Computed values

| compound | symmetry | case | theory | remark | result |
|---|---|---|---|---|---|
| the reaction CH3CH2I* → CH3CHI* + H* on Rh(111) precovered with 1.9 (MeCp) per nm² | - | 1.57 nm² cell | optB88-vdW//rev-vdW-DF2 | not checked against measurements; an adsorbed state may be short-lived | reaction energy (each species adsorbed separately) 0.67 eV |
| interstitial H in amorphous In-La oxide (In:La = 5:1) | - | Fermi level at the conduction band minimum, against ½H2 | DD-PBE0 | a learned potential made the glass; not checked against measurements | standard deviation over sites of the formation energy (charge +1) 0.31 eV; standard deviation over sites of the formation energy (charge -1, counting only the hydride at -1) 0.35 eV |
| chlorine-passivated Si(100)-2×1 surface with one chlorine atom on each dimer atom | - | etch step (*O)2(*SiCl)SiCl → the surface without it + SiCl2(g) (SiCl2 leaving, with its neighbour's Cl; O inserted in two of its back bonds), 1.18 nm² cell | rev-vdW-DF2//r²SCAN+rVV10 | r2SCAN+rVV10 missed its lab check on barriers; a spin crossing wasn't calculated; for the first to leave a perfect terrace; its electronic state is in doubt; other bonds change too; the products lie above the transition state; the saddle covers only part of the step | activation barrier 2.56 eV |
| O in-diffusion at the N-terminated ε-TaN(10-11) surface | - | 1.2 O atoms/nm², from its most stable site up to 2.15 Å deep to that 2.15 to 4.3 Å deep | BEEF-vdW on rescaled rev-vdW-DF2 geometries | not checked against measurements; metastable, as a structure with a displaced host atom lies lower; a lower minimum on the outer side makes the barrier from there higher; the saddle leads to a state with a displaced host atom; not the effective barrier, as the route passes a lower minimum that would trap the atom | energy of the saddle point relative to the starting site (without zero-point energy) 1.04 eV |
| α-cristobalite SiO2(101) with 4.9 single silanols per nm² | - | band of the O-H stretch of weakly hydrogen-bonded OH bonded to Si (the lower in wavenumber of 2 such; one mode per cell) at the reacting site before the step O-H* + Hf(MeCp)2Me(OMe) → O-Hf(MeCp)2Me* + MeOH, 1.6 nm² cell | r²SCAN+rVV10 | not checked against measurements | infrared intensity (per cell, field normal to the surface) 17 km/mol |
| antipolar Pbca phase of Hf0.75Zr0.25O2 with La substituted on 12.5% of the cation sites and 3.12% of the O sites vacant for charge compensation | - | stress-free, one quasi-random Hf21Zr7La4O62 cell | r²SCAN | not checked against measurements | shortest edge of the pseudocubic cell 5.082 Å; middle edge of the pseudocubic cell 5.165 Å; longest edge of the pseudocubic cell 5.299 Å |
| otherwise clean InN(10-10) | - | reaction Al(CH3)3(g) + NH2* → NH(Al(CH3)2)* + CH4(g) (exchange with a surface group; the two bonds swap partners) at a surface In atom, a neighbouring N bears H, 1.61 nm² cell | r²SCAN+rVV10 | the surface rearranged as it relaxed | length of the new Al-N bond in the product 1.96 Å |
| individual Al adatom at the Pd(111) B-step with triangular microfacets | - | - | transition-state theory on r²SCAN+rVV10 with PBEsol's prefactor | this method missed its lab check on barriers; the adatom is metastable, as it's lower once it enters or rearranges the surface; the slab's magnetism may be an artefact; the prefactor is assumed, and may be tenfold off; only a scale, as the barrier is under 3 kT | rate per path of descending the step by exchange (250 °C) 4.5e+11 s⁻¹; rate per path of descending the step by exchange (400 °C) 7.3e+11 s⁻¹ |
| bare monoclinic WO3(001) | - | etch step CCl4(g) → CCl3 (near the surface, with no covalent bond to it) + Cl (on 1 W), where the CCl3 is held as a cation (CCl4 breaking its C-Cl bond), 1.08 nm² cell | rev-vdW-DF2//r²SCAN+rVV10 | not checked against measurements; the saddle may be that of another motion | activation barrier (from the adsorbed state) 1.14 eV; transition-state energy (relative to the separated reactants) 0.73 eV; reverse barrier 0.34 eV; overall barrier (largest rise from any state to a later one) 1.14 eV |
| one Al adatom at the A step of Ag(111), the step with a square microfacet | - | - | r²SCAN+rVV10 | this method missed its lab check on metal adatoms; one such structure, met by chance | adsorption energy from the free atom, once it has entered or rearranged the surface -3.689 eV |
| Si-Cl acid hydrolysis of Si(SiH3)3-Cl with H3O⁺ (halogen-etched Si cluster model, aqueous) | - | 6 further explicit waters, etchant at 1 mol/L, direct path with no adduct | r²SCAN-D4/SMD//B3LYP-D4 | this method missed its lab check; probably too high, as the hydronium must stay beside the bond | Gibbs energy barrier at 25 °C (largest rise from the reactants or any minimum reached first) 46.8 kJ/mol; log10 of the Eyring rate per bond in s⁻¹ (25 °C, 1 mol/L of etchant) 4.6 |
| hexagonal Re | P63/mmc, #194 | vacancy-mediated gallium diffusion, on Re's site, paired with a vacancy of Re | RPBE on r²SCAN geometries | not checked against measurements | migration barrier (in all three dimensions) 1.72 eV; top of the highest hop in which the guest moves (above the lowest guest-vacancy pair) 0.94 eV; solute-vacancy binding energy (positive if they attract) 0.28 eV |
| transition state 1 in the aqueous-phase Si–N scission of the SiCN model cluster SiF3-N(CH3)2 by H3PO4 | - | 3 further explicit waters, etchant at 1 mol/L, associative path; at this point: Si-O forms and 4 H transfers | ωB97M-V/SMD//B3LYP-D4 | - | Si-N Wiberg bond order (bond to the leaving group) 0.68; intrinsic atomic orbital charge on the central Si 2.09 e; intrinsic atomic orbital charge on the leaving N -0.64 e; Si-O Wiberg bond order (forming bond) 0.07 |
| Si3N4-on-silicon system with (001) substrate orientation | - | N atom (bonded to 3 Si at 1.76 to 1.82 Å; 3.6 Å from the defect's centre; 0.3 Å into the amorphous Si3N4 from the interface) at an N vacancy with added H (charge 0; 0.3 Å into the amorphous Si3N4 from the interface) in a stack | HSE06 ΔSCF | atoms' shifts narrowly missed their lab check; one small model of the interface; atoms move off their sites | core-level N 1s binding-energy shift (relative to the mean line inside the amorphous Si3N4 without the defect) 0.09 eV |
| α-As2Te3 | C2/m, #12 | substitutional nickel impurity at the arsenic site, on the 4i site with 6 Te neighbours at a mean 2.88 Å | HSE | spin-orbit coupling matters here, and is left out; less sure for a partly filled d or f shell; a charge may not be stable; this method missed its lab check | transition level above valence band (+1/0) 0.03 eV; transition level below conduction band (+1/0) 0.70 eV; transition level above valence band (0/-1) 0.12 eV; transition level below conduction band (0/-1) 0.61 eV |
| diamond-cubic Ge | Fd-3m, #227 | substitutional phosphorus complexed with substitutional carbon, at the measured lattice, charge -1, C3v symmetry, local vibrational mode: the 2nd highest of 2, 2-fold degenerate | r²SCAN | - | harmonic wavenumber 342 cm-1; harmonic wavenumber (64-site cell, one k-point) 345 cm-1 |
| the (103)[010] symmetric tilt grain boundary in C11b MoSi2 | - | pulled along its normal at 0 K with the lateral lattice held, 36-site bicrystal 3.2 Å across at its narrowest with boundaries 12 Å apart, 450 eV cutoff, strain counted from the clean bicrystal's length, tension positive | RPBE | - | normal stress (at 0% strain) -0.6 GPa; normal stress (at 3% strain) 10.7 GPa; normal stress (at 6% strain) 18.9 GPa; normal stress (at 9% strain) 24.4 GPa; normal stress (at 12% strain) 28.5 GPa; normal stress (at 13.5% strain) 30.0 GPa |
| Ru(0001) with a quarter monolayer of atomic oxygen adsorbed at hcp hollows in a (2×2) arrangement | - | C atom (in C12H9Co2O6; bonded to O and Co, and to 3 Ru of the surface; one of 2 alike) of reacted dicobalt hexacarbonyl tert-butylacetylene (split into C12H9Co2O6 (on O and Ru) and H (on Ru)), coverage 0.57 per nm² | RPBE ΔSCF on r²SCAN+rVV10 geometries | not checked against measurements; other products may be lower | core-level C 1s binding-energy shift (relative to C bonded to O and Co in gaseous CCTBA, a mean over 6 such atoms, after adding the adsorbate-free surface's work function) -2.56 eV |
| rhombohedral GeTe | R3m, #160 | polar rhombohedral structure, in shear on (0001) along [-12-10], other stresses relaxed | HSE06 on r²SCAN geometries | the same calculation in r2SCAN missed its lab check; a rough estimate, from a coarse k-mesh; the functionals may not fail in the same way | ideal shear strength (estimated at r2SCAN's peak strain) 0.97 GPa |
| amorphous Ga-Zn-O with Ga:Zn = 1:1 | - | Ga atom (bonded to 4 O; 2.83 Å from the defect) at interstitial H (charge -1; as H on metal; nearest metals Zn at 1.6 Å, Zn at 2.2 Å, Zn at 2.4 Å, Zn at 2.8 Å and Ga at 2.8 Å) | LAK on r²SCAN geometries | such values missed their lab check; a learned potential made the glass; usually not the lowest form at this charge; includes a lasting rearrangement of the glass | quadrupole coupling C_Q of ⁷¹Ga 18.6 MHz |
| 3C-GaP | - | substitutional silicon impurity at the gallium site complexed with a substitutional oxygen impurity at the phosphorus site, charge +1, spin 1/2, about Cs symmetry, nucleus: Ga with 3 P at 2.33 to 2.36 Å, with the most spin, mean of 2 alike | DD-PBE0 on HSE06 geometries | this charge is never the stable one; the isotropic part lacks core polarization | isotropic ⁶⁹Ga hyperfine coupling a 547 MHz; axial ⁶⁹Ga hyperfine coupling b (A∥ = a + 2b) 51.0 MHz |
| 2H-MoTe2 (P63/mmc) with a substitutional Re_Mo density of 2.6×10²⁰ cm⁻³ (2% of the Mo sublattice) | - | bulk layered crystal, periodic array of neutral dopants, at the undoped r2SCAN+rVV10 lattice, site symmetry mm2, no spin-orbit coupling | r²SCAN on r²SCAN+rVV10 geometries | not checked against measurements; another form is close in energy, and other methods may prefer it; one dopant per cell can't show mixed charge states | number of free carriers per dopant in the host's bands 0.00 |
| reaction (MeCp)* → cyclo[C(CH2)CHCHCHCH]* + H* on Si-terminated HfSi(210) (axes b < c < a) | - | - | harmonic transition-state theory on r²SCAN+rVV10//rev-vdW-DF2 | the same calculation in rev-vdW-DF2 missed its lab check on barriers | log10 of the forward rate constant in s⁻¹ (200 °C) 2.1; log10 of the forward rate constant in s⁻¹ (300 °C) 3.9; log10 of the forward rate constant in s⁻¹ (400 °C) 5.1; log10 of the backward rate constant in s⁻¹ (300 °C, per site at unit coverages) 6.3 |
| monoclinic HfO2 | P21/c, #14 | substitutional silicon impurity at the hafnium site complexed with a substitutional lutetium impurity at the hafnium site, charge 0, spin 1/2, about C1 symmetry, nucleus: Hf with 7 O at 2.02 to 2.32 Å, 2.11 Å from the atom with the most spin | PBEsol on HSE06 geometries | a lower, rearranged state exists; the isotropic part lacks core polarization | isotropic ¹⁷⁷Hf hyperfine coupling a -9.40 MHz; axial ¹⁷⁷Hf hyperfine coupling b (A∥ = a + 2b) 0.67 MHz |
| gas-phase protolysis Ir(acac)(cod) + (CH3)3CNH2 → Ir((CH3)3CNH)(cod) + Hacac | - | Hacac: acetylacetone (enol), acac: acetylacetonate, cod: 1,5-cyclooctadiene | collision-limit rate theory on PBE0-D3(BJ)//ωB97X-D3(BJ) | the same calculation in ωB97M-V missed its lab check on rates; no saddle was found, and the real rate may be far lower | log10 of an upper bound on the rate constant in cm³ molecule⁻¹ s⁻¹ (100 °C, high-pressure limit) -28.3; log10 of an upper bound on the rate constant in cm³ molecule⁻¹ s⁻¹ (200 °C, high-pressure limit) -24.1; log10 of an upper bound on the rate constant in cm³ molecule⁻¹ s⁻¹ (300 °C, high-pressure limit) -21.4; log10 of an upper bound on the rate constant in cm³ molecule⁻¹ s⁻¹ (400 °C, high-pressure limit) -19.5 |
| fluorosilicate glass (SiOF) with 7% F (modelled as Si36F8O68) | - | reaction Si-F + H2S → Si-SH + HF of one molecule with one Si-F bond, at one 1.58 Å bond picked as typical, with the attacked Si bonded to F at 1.58, O at 1.60, O at 1.62 and O at 1.62 Å, and the leaving F to 1 Si | rev-vdW-DF2 on r²SCAN+rVV10 geometries | not checked against measurements; the glass is a bond-switching model | energy of the molecule beside the bond before it reacts (relative to the free gas and the empty glass) -0.41 eV |
| V_O + 2H defect close to the β-Ga2O3(-201)/amorphous SiO2 interface | - | 1.0 Å into the β-Ga2O3 from interface 1 | HSE | one site in one model | net spin moment (charge state +1) 1 μB; largest Hirshfeld spin of one atom, on Ga (charge state +1) 0.52 μB |
| GaN | P63mc | recoiling Ga atom, wurtzite structure, bonded to 4 N, 192-atom cell at 0 K, kicked along [-0.52 1 -0.48 0.13], 41° from pointing at a bonded neighbour, on a line that passes 0.5 Å from the Ga atom 3.2 Å ahead, one trajectory after a recoil of 46.9 eV | RPBE on r²SCAN geometries | not checked against measurements | potential energy over the perfect crystal's (at the trajectory's highest frame) 35.09 eV |
| amorphous SiO2 on amorphous InGaZnO4 | - | Si atom (bonded to 3 O at 1.62 to 1.65 Å and 1 Si at 2.39 Å; 1.3 Å from the defect's centre; 3.8 Å into the amorphous SiO2 from the interface) at an O vacancy (charge 0; 3.2 Å into the amorphous SiO2 from the interface) in a stack | HSE06 ΔSCF | atoms' shifts narrowly missed their lab check; one small model of the interface; the frozen core made Si's shifts 12% too large in test molecules | core-level Si 2p binding-energy shift (relative to the mean line inside the amorphous SiO2 without the defect) -0.90 eV |
| Sb on Pd's site in amorphous Pd80Si20 | - | mean over sites | RPBE on r²SCAN geometries | not checked against measurements; a learned potential made the glass | substitution energy (against bulk Sb and bulk Pd) 0.35 eV |
| hexagonal La2O3 | P-3m1, #164 | lanthanum vacancy defect complexed with a substitutional scandium impurity at the lanthanum site, in the lowest form on its migration path | GGA-PBEsol | a rival form or path lies close; not checked against measurements | lowest principal value of the elastic dipole (positive if it expands the crystal) (charge -3, Fermi level at the valence band top) -3.1 eV; middle principal value of the elastic dipole (positive if it expands the crystal) (charge -3, Fermi level at the valence band top) -0.1 eV; highest principal value of the elastic dipole (positive if it expands the crystal) (charge -3, Fermi level at the valence band top) 2.7 eV |
| amorphous In-Ga-Zn oxide (In:Ga:Zn = 5:1:6) | - | Zn atom (bonded to 4 O; 2.47 Å from the defect) at interstitial H (charge +1; as a hydroxyl; nearest metals Zn at 2.5 Å, Zn at 2.5 Å, Zn at 2.5 Å, Zn at 2.6 Å and Zn at 2.8 Å) | HSE06 on r²SCAN geometries | such values missed their lab check; a learned potential made the glass; includes a lasting rearrangement of the glass | quadrupole coupling C_Q of ⁶⁷Zn 18.6 MHz |